First-principles data

RbAs [P212121, no. 19] was studied in AMSET without the carriers' screening of phonons (r²SCAN's bands fitted to HSE06's, with spin-orbit coupling), where its hole mobility at 600 K (AMSET) equals 2 cm²/(V s), its AMSET-calculated p-type power factor maximized over carrier concentration at 600 K equals 5.2 μW/(cm K²), its AMSET thermopower at 600 K for 10¹⁹ cm⁻³ hole doping equals 502 μV K⁻¹, its peak p-type ZT at 600 K with an assumed lattice thermal conductivity equals 0.26, its AMSET-calculated p-type mobility at 600 K along the axis with the second-highest mobility equals 1 cm²/(V s) and its intrinsic hole–polar-phonon scattering rate at 600 K equals 546.0 per ps. chalcopyrite ZnSiAs2 [I-42d, no. 122] was studied in AMSET without the carriers' screening of phonons (r²SCAN's bands fitted to HSE06's, with spin-orbit coupling), where its hole mobility at 600 K (AMSET) equals 131 cm²/(V s), its AMSET-calculated p-type power factor maximized over carrier concentration at 600 K equals 40.2 μW/(cm K²), its AMSET thermopower at 600 K for 10¹⁹ cm⁻³ hole doping equals 358 μV K⁻¹, its peak p-type ZT at 600 K with an assumed lattice thermal conductivity equals 0.98, its AMSET-calculated p-type mobility at 600 K along the axis with the second-highest mobility equals 121 cm²/(V s) and its intrinsic hole–polar-phonon scattering rate at 600 K equals 27.2 per ps. Within AMSET without the carriers' screening of phonons (r²SCAN's bands fitted to HSE06's, with spin-orbit coupling), Ga2Bi4S9 [P-3c1, no. 165] is found to have a hole mobility at 600 K (AMSET) of 12 cm²/(V s), an AMSET-calculated p-type power factor maximized over carrier concentration at 600 K of 3.5 μW/(cm K²), an AMSET thermopower at 600 K for 10¹⁹ cm⁻³ hole doping of 325 μV K⁻¹, a peak p-type ZT at 600 K with an assumed lattice thermal conductivity of 0.19, an AMSET-calculated p-type mobility at 600 K along the axis with the second-highest mobility of 10 cm²/(V s) and an intrinsic hole–polar-phonon scattering rate at 600 K of 191.1 per ps. InBiSe3 [R3m, no. 160] was studied in AMSET without the carriers' screening of phonons (r²SCAN's bands fitted to HSE06's, with spin-orbit coupling), where its hole mobility at 600 K (AMSET) equals 20 cm²/(V s), its AMSET-calculated p-type power factor maximized over carrier concentration at 600 K equals 5.8 μW/(cm K²), its AMSET thermopower at 600 K for 10¹⁹ cm⁻³ hole doping equals 296 μV K⁻¹, its peak p-type ZT at 600 K with an assumed lattice thermal conductivity equals 0.22, its AMSET-calculated p-type mobility at 600 K along the axis with the second-highest mobility equals 18 cm²/(V s) and its intrinsic hole–polar-phonon scattering rate at 600 K equals 176.3 per ps. Cd2SiS4 [I-4, no. 82] (temperature: 600, bands: hse06, carriers: holes, doping: 19) was studied in AMSET without the carriers' screening of phonons (r²SCAN's bands fitted to HSE06's, with spin-orbit coupling), where its hole mobility at 600 K (AMSET) equals 4 cm²/(V s), its AMSET-calculated p-type mobility at 600 K along the axis with the second-highest mobility equals 6 cm²/(V s), its Fröhlich scattering fraction for holes in the impurity-free crystal at 600 K equals 94 %, its intrinsic hole–polar-phonon scattering rate at 600 K equals 337.1 per ps, its μh (p = 10¹⁹ cm⁻³, 600 K, AMSET) equals 3 cm²/(V s) and its σ (p = 10¹⁹ cm⁻³, 600 K, AMSET) equals 6 S/cm. Ta8BaO14 [Pbam, no. 55] was studied in AMSET without the carriers' screening of phonons (r²SCAN's bands fitted to HSE06's, with spin-orbit coupling), where its hole mobility at 600 K (AMSET) equals 1 cm²/(V s), its AMSET-calculated p-type power factor maximized over carrier concentration at 600 K equals 1.3 μW/(cm K²), its AMSET thermopower at 600 K for 10¹⁹ cm⁻³ hole doping equals 546 μV K⁻¹, its peak p-type ZT at 600 K with an assumed lattice thermal conductivity equals 0.08, its AMSET-calculated p-type mobility at 600 K along the axis with the second-highest mobility equals 1 cm²/(V s) and its intrinsic hole–polar-phonon scattering rate at 600 K equals 321.3 per ps. Sr4SeS3 [C2/m, no. 12] was studied in AMSET without the carriers' screening of phonons (r²SCAN's bands fitted to HSE06's, with spin-orbit coupling), where its hole mobility at 600 K (AMSET) equals 4 cm²/(V s), its AMSET-calculated p-type power factor maximized over carrier concentration at 600 K equals 3.2 μW/(cm K²), its AMSET thermopower at 600 K for 10¹⁹ cm⁻³ hole doping equals 410 μV K⁻¹, its peak p-type ZT at 600 K with an assumed lattice thermal conductivity equals 0.16, its AMSET-calculated p-type mobility at 600 K along the axis with the second-highest mobility equals 3 cm²/(V s) and its intrinsic hole–polar-phonon scattering rate at 600 K equals 451.4 per ps. Within AMSET without the carriers' screening of phonons (r²SCAN's bands fitted to HSE06's, with spin-orbit coupling), BeCd4Te5 [I-4, no. 82] is found to have a hole mobility at 600 K (AMSET) of 27 cm²/(V s), an AMSET-calculated p-type power factor maximized over carrier concentration at 600 K of 12.3 μW/(cm K²), an AMSET thermopower at 600 K for 10¹⁹ cm⁻³ hole doping of 373 μV K⁻¹, a peak p-type ZT at 600 K with an assumed lattice thermal conductivity of 0.51, an AMSET-calculated p-type mobility at 600 K along the axis with the second-highest mobility of 27 cm²/(V s) and an intrinsic hole–polar-phonon scattering rate at 600 K of 111.6 per ps. Cu2ZnSiSe2S2 [P1] (temperature: 600, bands: hse06, carriers: holes, doping: 19) was studied in AMSET without the carriers' screening of phonons (r²SCAN's bands fitted to HSE06's, with spin-orbit coupling), where its hole mobility at 600 K (AMSET) equals 14 cm²/(V s), its AMSET-calculated p-type mobility at 600 K along the axis with the second-highest mobility equals 12 cm²/(V s), its Fröhlich scattering fraction for holes in the impurity-free crystal at 600 K equals 96 %, its intrinsic hole–polar-phonon scattering rate at 600 K equals 116.5 per ps, its μh (p = 10¹⁹ cm⁻³, 600 K, AMSET) equals 10 cm²/(V s) and its σ (p = 10¹⁹ cm⁻³, 600 K, AMSET) equals 16 S/cm. Within AMSET without the carriers' screening of phonons (r²SCAN's bands fitted to HSE06's, with spin-orbit coupling), ZnSiAsP [I212121, no. 24] is found to have a hole mobility at 600 K (AMSET) of 101 cm²/(V s), an AMSET thermopower at 600 K for 10¹⁹ cm⁻³ hole doping of 400 μV K⁻¹, an AMSET-calculated p-type mobility at 600 K along the axis with the second-highest mobility of 99 cm²/(V s), an intrinsic hole–polar-phonon scattering rate at 600 K of 30.5 per ps, a Fröhlich scattering fraction for holes in the impurity-free crystal at 600 K of 89 % and a σ (p = 10¹⁹ cm⁻³, 600 K, AMSET) of 95 S/cm. LiNO3 [R-3c, no. 167] was studied in AMSET without the carriers' screening of phonons (r²SCAN's bands fitted to HSE06's, with spin-orbit coupling), where its hole mobility at 600 K (AMSET) equals 0.0 cm²/(V s), its AMSET-calculated p-type power factor maximized over carrier concentration at 600 K equals 2.9 μW/(cm K²), its AMSET thermopower at 600 K for 10¹⁹ cm⁻³ hole doping equals 658 μV K⁻¹, its peak p-type ZT at 600 K with an assumed lattice thermal conductivity equals 0.17, its AMSET-calculated p-type mobility at 600 K along the axis with the second-highest mobility equals 1 cm²/(V s) and its intrinsic hole–polar-phonon scattering rate at 600 K equals 1056.9 per ps. Within AMSET without the carriers' screening of phonons (r²SCAN's bands fitted to HSE06's, with spin-orbit coupling), Hg2MgS3 [Imm2, no. 44] is found to have a hole mobility at 600 K (AMSET) of 5 cm²/(V s), an AMSET-calculated p-type power factor maximized over carrier concentration at 600 K of 9.7 μW/(cm K²), an AMSET thermopower at 600 K for 10¹⁹ cm⁻³ hole doping of 451 μV K⁻¹, a peak p-type ZT at 600 K with an assumed lattice thermal conductivity of 0.38, an AMSET-calculated p-type mobility at 600 K along the axis with the second-highest mobility of 4 cm²/(V s) and an intrinsic hole–polar-phonon scattering rate at 600 K of 365.5 per ps. Within AMSET without the carriers' screening of phonons (r²SCAN's bands fitted to HSE06's, with spin-orbit coupling), wurtzite LiCl is found to have a hole mobility at 600 K (AMSET) of 1 cm²/(V s), an AMSET-calculated p-type power factor maximized over carrier concentration at 600 K of 2.5 μW/(cm K²), an AMSET thermopower at 600 K for 10¹⁹ cm⁻³ hole doping of 528 μV K⁻¹, a peak p-type ZT at 600 K with an assumed lattice thermal conductivity of 0.13, an AMSET-calculated p-type mobility at 600 K along the axis with the second-highest mobility of 1 cm²/(V s) and an intrinsic hole–polar-phonon scattering rate at 600 K of 677.3 per ps.